PBEsol on HSE06 geometries predicts that La on Hf's site next to W on Hf's site in monoclinic HfO2 (P21/c) (charge +2, spin 1/2, about C1 symmetry, nucleus: Hf with 7 O at 2.01 to 2.56 Å, 2.56 Å from the atom with the most spin) (remark: the isotropic part lacks core polarization) has an isotropic component of the ¹⁷⁷Hf hyperfine tensor of -13.2 MHz and an axial part (A∥ − A$_{iso}$)/2 of the ¹⁷⁷Hf hyperfine tensor of -0.59 MHz.